## amorphous InGaZnO4, Ga atom (neighbours O at 1.75, 1.76 and 1.79 Å; nearest metal Ga at 3.04 Å; 2.08 Å from the defect) at an O vacancy (charge +2; the missing O was bonded to 2 Ga and 1 Zn; nearest metals Zn at 1.9 Å, Ga at 2.1 Å, Ga at 2.7 Å, In at 3.6 Å and Ga at 3.8 Å)
r²SCAN results
remark: such values missed their lab check; a learned potential made the glass; includes a lasting rearrangement of the glass
gallium-71 quadrupolar coupling C_Q: 66.3 MHz
EFG asymmetry parameter η: 0.20